Simulation summary

compound & space group & system & method & anisotropic Eliashberg Tc with the r2SCAN functional (incl. SOC correction, if any) [K] \\
\hline
Zr2BS & R-3m & spin-orbit: if heavy & anisotropic Eliashberg theory in r²SCAN & 0.3 \\